First-principles data

We ran PET-MAD-S 1.6+D3(BJ) (machine-learned potential) on tetragonal NaCuAl2Se4 in I-4, No. 82 and found that its Hill shear modulus is 17.56 GPa, its E_VRH is 47.52 GPa, its stiffness matrix element C11 is 75.29 GPa, its stiffness matrix element C12 is 44.23 GPa, its stiffness matrix element C13 is 46.41 GPa and its stiffness matrix element C33 is 61.97 GPa.
When tetragonal Ir5Co in P4/mmm, No. 123 is calculated with PET-OMat-S (machine-learned potential), the Hill shear modulus is 195.8 GPa, the E_VRH is 482.4 GPa, the stiffness matrix element C11 is 593.1 GPa, the stiffness matrix element C12 is 117.9 GPa, the stiffness matrix element C13 is 198.8 GPa and the stiffness matrix element C33 is 482.6 GPa.